Simulation summary

Within r²SCAN+rVV10, a single Sb adatom on 4H-SiC(0001) with one H bonded to each top Si atom (remark: it has partly or wholly broken a bond of the surface) is found to have a distance to the nearest H atom (at its lowest site) of 1.71 Å, a height above the clean surface's outermost atom (at its lowest site) of 1.17 Å, a Bader charge (at its lowest site) of 0.32 e and a magnitude of its Hirshfeld spin moment (at its lowest site) of 0.81 μB.
Ti replacing Hf (Ti_Hf) in hafnon (hafnium orthosilicate) (charge -2, spin 1, about Cs symmetry, nucleus: Si with 4 O at 1.60 to 1.64 Å, 3.66 Å from the atom with the most spin, mean of 2 alike) was studied in DD-PBE0 on HSE06 geometries, where its net spin on the atom (in its Voronoi cell) equals 0.003 electrons.
An O atom (bonded to 1 In and 2 Ga; 2.74 Å from the defect) at interstitial H (charge -1; as H on metal; nearest metals Ga at 1.7 Å, In at 1.9 Å, In at 2.4 Å, Ga at 2.9 Å and Ga at 3.4 Å) in amorphous In-Ga-O with In:Ga = 1:2 was studied in r2SCAN (remark: not checked against measurements; a learned potential made the glass; usually not the lowest form at this charge; without the cell's charged background, about 0.2 eV higher per unit of positive charge; with the core hole its sign may differ), where its initial-state O 1s binding-energy shift (relative to its element's mean in the defect-free film) equals 0.48 eV and its initial-state O 1s binding-energy shift (relative to the same atom without the defect) equals -0.05 eV.
Interstitial Ag (Ag_i) in AlGaSb2 (P-4m2, tetragonal) (an ordered alloy) was studied in DD-RSH-CAM (remark: a lower state may be missing; the guest may have taken a host atom's site; spin-orbit coupling matters here, and is left out; less sure for a partly filled d or f shell; this method missed its lab check), where its transition level above valence band (+1/-1) equals 0.99 eV and its transition level below conduction band (+1/-1) equals 0.17 eV.
the breaking of the Zr-O bond in a cluster model of ZrO2, ZrF3-OZr(OH)3, by aqueous H2O2 along a pathway that preserves the latter's O-O bond (3 further explicit waters, etchant at 1 mol/L, a path on which the metal first binds the new group) was studied in PBE0-D3(BJ)/SMD//B3LYP-D4 (remark: this method missed its lab check; includes the metal's uptake of water; the metal may hold too few waters; forms with a further bridge, which can be much lower, were left out), where its Gibbs energy of the reactant complex relative to the separated reactants (25 °C) equals -68.1 kJ/mol, its Gibbs energy of the first transition state relative to the separated reactants (Zr-O forms, 25 °C) equals -40.0 kJ/mol, its Gibbs energy of the first intermediate relative to the separated reactants (with the bond whole and a new group other than water on the metal, 25 °C) equals -71.1 kJ/mol, its Gibbs energy of the second transition state relative to the separated reactants (H transfer, 25 °C) equals -72.0 kJ/mol and its Gibbs energy of the second intermediate relative to the separated reactants (with the bond whole and a new group other than water on the metal, 25 °C) equals -92.6 kJ/mol.
interstitial hydrogen near the 4H-SiC(0001)/Al2O3 interface (0.4 Å into the amorphous Al2O3 from interface 2, the C face, (000-1), of 4H-SiC against Al2O3, bonded to 1 C at charge +1, bonded to 1 C at charge -1, Fermi level at the VBM of 4H-SiC, against H2 molecules) was studied in r2SCAN (remark: one site in one model; includes a wider rearrangement of the stack; not checked against measurements), where its formation energy (charge -1) equals -0.95 eV.
The reaction AsH3(g) → AsH2* + H* (dissociative adsorption; AsH2 goes to the Ga atom and H to the As atom) at two bonded surface atoms (bare Ga and bare As) on clean GaAs(111)A-(2×2) surface (1.66 nm² cell) was studied in r²SCAN+rVV10 (remark: this method missed its lab check on barriers), where its activation barrier (from the adsorbed state) equals 1.05 eV, its transition-state energy (relative to the separated reactants) equals 0.63 eV, its reverse barrier equals 1.14 eV and its overall barrier (largest rise from any state to a later one) equals 1.05 eV.
Al replacing Si neighboring a vacancy on the N sublattice (Al_Si–V_N) in beta-trisilicon tetranitride (P63/m, hexagonal) (on the N site with 3 Si neighbours at a mean 1.74 Å, net spin 1 μB at charge -1 and 0 μB at charge -2) was studied in HSE06 + one-dimensional multiphonon theory (remark: the pair isn't bound at some charges; other routes probably dominate; such values missed their lab check badly, and real capture can be far faster), where its direct multiphonon capture cross-section at 300 K (electron capture at charge -1) equals 4e-22 cm², its direct multiphonon capture cross-section at 150 K (electron capture at charge -1) equals 3.5e-23 cm², its direct multiphonon capture cross-section at 450 K (electron capture at charge -1) equals 1.8e-21 cm², its direct multiphonon capture coefficient at 300 K (electron capture at charge -1) equals 5.5e-15 cm³/s and its activation energy of the capture cross-section near 300 K (electron capture at charge -1) equals 0.09 eV.
N substituting for O near the a-Al2O3/a-InGaZnO4 interface (0.4 Å into the amorphous Al2O3 from interface 2, at a site bonded to 2 Al + 2 In) was studied in TASK (remark: one site in one model; the glass itself may hold the carrier; includes a wider rearrangement of the stack; the same calculation in HSE06 missed its lab check), where its transition level above valence band of amorphous InGaZnO4 (+2/-1) equals 0.88 eV.
Within r2SCAN, a Ga atom (bonded to 4 O; 3.17 Å from the defect) at an O vacancy (charge +2; the missing O was bonded to 3 Ga; nearest metals Ga at 2.0 Å, Ga at 2.2 Å, Ga at 2.3 Å, Ga at 3.2 Å and In at 3.5 Å) in amorphous In-Ga-O with In:Ga = 1:1 (remark: such values missed their lab check; a learned potential made the glass; the sign means little, as η is near 1) is found to have a quadrupole coupling C_Q of ⁷¹Ga of -9.9 MHz and a field-gradient asymmetry η of 0.97.
Within r2SCAN, Mg replacing Ga neighboring O replacing P (Mg_Ga–O_P) in cubic gallium(III) phosphide (charge -1, Cs symmetry, local vibrational mode: the highest of 3, shared by the defect's O and Mg) is found to have a harmonic wavenumber of 503 cm-1, a harmonic wavenumber (64-site cell, one k-point) of 491 cm-1, a harmonic wavenumber (¹⁸O in place of ¹⁶O at the defect's O) of 482 cm-1 and a harmonic wavenumber (²⁶Mg in place of ²⁴Mg at the defect's Mg) of 499 cm-1.
Within BEEF-vdW on rescaled rev-vdW-DF2 geometries, inward diffusion of O at the TiN(100) surface (the most weakly bound atom of an adsorbed layer of 5.6 O atoms/nm² (4 per cell), with the others left on the surface, from its most stable site up to 2.15 Å deep to that 2.15 to 4.3 Å deep) (remark: not checked against measurements; a host atom moved far off its site; the saddle leads to a state with a displaced host atom; not the effective barrier, as the route passes a lower minimum that would trap the atom) is found to have an energy of the saddle point relative to the starting site (without zero-point energy) of 2.22 eV.
Within RPBE//rev-vdW-DF2, HI adsorbed on I-precovered (6.4 nm⁻²) Al-terminated Al3Ti(110) (1.4 nm² cell) (remark: the same calculation in rev-vdW-DF2 missed its lab check on clean surfaces; an adsorbed state may be short-lived; the layer has a lower arrangement that the search missed) is found to have a change in adsorption energy from the clean surface (positive if weaker) of 0.03 eV.
Within r²SCAN molecular dynamics, one impact of a neutral 25 eV Ar atom on reconstructed, unterminated monoclinic HfO2 (001) (incident along the normal, aimed at a point 0.1 Å from the highest Hf atom, on a line that passes 1.72 Å from O at the top and 0.10 Å from Hf 0.9 Å below the top, slab at 0 K, depths below the host's highest atom, negative above it) (remark: one trajectory, not a mean) is found to have a depth of the projectile (at 39.9 fs) of -0.95 Å, a depth of the projectile (at 48.6 fs) of -1.52 Å, a depth of the projectile (at 57.1 fs) of -2.08 Å and a depth of the projectile (at 65.6 fs) of -2.64 Å.
Within RPBE on r²SCAN geometries, an Li atom dissolved interstitially in amorphous MoN (relaxed from the largest voids, mean over sites) (remark: the same calculation in r2SCAN missed its lab check; a learned potential made the glass; the glass settled further at some sites; single hops understate the barrier to diffusion) is found to have a barrier of the easiest single hop of 0.88 eV and a solution energy at the easiest hop's saddle (against bulk Li) of 0.15 eV.
Within ωB97M(2) with measured sublimation enthalpies and rev-vdW-DF2's formation energy of the solid, the reaction Sc(N(CH3)2)3(g) + 1/2 Si2H6(g) → ScSi(s) + 3 CH3NCH2(g) + 3 H2(g) (remark: the same calculation in ωB97M-V missed its lab check) is found to have a reaction enthalpy at 298 K of 2.01 eV.
Interstitial Ta (Ta_i) in arsenic(III) selenide (C2/m, monoclinic) was studied in r²SCAN+rVV10, where its Bader charge of the Ta atom (defect charge +4) equals 1.74 e.
A Si atom (bonded to 1 P at 2.20 Å and 3 Si at 2.37 to 2.42 Å; bonded to the added P; 1.6 Å into the Si from the interface) at a Si dangling bond (backed by two Si and one O) with P in place of the Si (charge -2; 0.4 Å into the Si from the interface) in a stack of HfO2-on-silicon system with (001) substrate orientation was studied in PBEsol ΔSCF on HSE06 geometries (remark: atoms' shifts narrowly missed their lab check; one small model of the interface; includes a wider rearrangement of the stack; the frozen core made Si's shifts 12% too large in test molecules), where its core-level Si 2p binding-energy shift (relative to the mean line inside the Si without the defect) equals -0.24 eV, its initial-state part of the Si 2p shift (relative to the mean line inside the Si without the defect) equals -0.26 eV and its final-state (screening) part of the Si 2p shift (relative to the mean line inside the Si without the defect) equals 0.02 eV.
Within HSE06 on r²SCAN geometries, BP (F-43m) with 6.25% of the B atoms replaced by C (2.7×10²¹ cm⁻³) (periodic array of neutral dopants, at the undoped r2SCAN lattice, no spin-orbit coupling) (remark: this method missed its lab check) is found to have an optical effective mass (undoped host with as many electrons in rigid bands) of 0.433 m_e and a unscreened plasma energy (undoped host with as many electrons in rigid bands) of 2.92 eV.
the gas-phase ligand exchange MoO2Cl2 + BBr3 → MoO2BrCl + BBr2Cl was studied in r²SCAN-D4//ωB97X-D3(BJ) (remark: not checked against measurements), where its transition-state enthalpy at 298 K (relative to the separated reactants, singlet path, step 2 of 2) equals 24.9 kJ/mol.
A Cl atom (bonded to In of the surface) of the adsorbed product of the step HfCl4 → HfCl3* + Cl* on bare InAs(110) (coverage 0.64 per nm²) was studied in r²SCAN ΔSCF on r²SCAN+rVV10 geometries (remark: not checked against measurements; the product may have lower forms), where its core-level Cl 2p3/2 binding-energy shift (relative to Cl bonded to Hf in gaseous HfCl4) equals -3.71 eV, its initial-state part of the Cl 2p3/2 shift (relative to Cl bonded to Hf in gaseous HfCl4) equals -1.83 eV and its final-state (screening) part of the Cl 2p3/2 shift (relative to Cl bonded to Hf in gaseous HfCl4) equals -1.88 eV.
Within rev-vdW-DF2//r²SCAN+rVV10, the reaction Mg* + 2 HCl(g) + 2 PEt3(g) → Mg vacancy holding 2 H + MgCl2(PEt3)2(g) at a top Mg atom (originally bonded to 5 O) on bare MgO(100) (1.41 nm² cell) (remark: not checked against measurements) is found to have an overall reaction energy per atom removed of -1.10 eV.
diffusion of Mo along the fcc Rh Σ5 (310)[001] symmetric tilt GB was studied in PBEsol (remark: the same calculation in r2SCAN missed its lab check), where its energy of the substitutional Mo above the most stable state of Mo there equals 0.00 eV and its energy of the Mo interstitial or interstitialcy above the most stable state of Mo there equals 1.25 eV.
Within CCSD(T) with measured sublimation enthalpies and rev-vdW-DF2's formation energy of the solid, the reaction WO2Cl2(g) + 5 SiH3CH3(g) → WSi2(s) + SiCl2(g) + 2 SiO(g) + 15/2 H2(g) + 5 CH3(g) is found to have a reaction enthalpy at 298 K of 11.81 eV.